First-principles data

cyclo-C(CH2CH3)CH2CH2CH2CHCH adsorbed on Ru(10-15); RPBE//rev-vdW-DF2 (remark: the same calculation in rev-vdW-DF2 missed its lab check); E_f (vs. CH4(g), H2(g)): 7.12 eV